Calculated properties

We ran LDA on CaIn2Ga2 (I4/mmm, no. 139) and found that its electronic density of states near the Fermi level (within about 0.4 eV) is 0.312 states/eV per atom.